Calculations on SCBO (SrCu₂(BO₃)₂) (space group No. 140) with r²SCAN yield a magnetic moment of 0.00 μB per atom.